Formula	Symmetry	Theory	Average volume per atom [Å^3/atom]
monoclinic Na2ScSbSe4	P2/m	r2SCAN+rVV10	24.0